Computed values

HSE06 run on MgIn2SiN4 in I-42m, +2.4% biaxial strain in the (001) plane finished: electron effective mass = 0.22 m_0
DD-r2SCANH run on Bi2TeO6 in Cmce, at 6 GPa finished: calculated E_gap = 3.4 eV
HSE06 run on intermetallic TaFeNi2 in No. 123 (remark: doubtful: the cell isn't fully relaxed) finished: elastic constant C44 = 116.3 GPa, highest spin moment of any atom = 2.748 μ_B
r²SCAN run on Ir2CoAl4 in P4/mmm finished: average volume per atom = 14 A^3/atom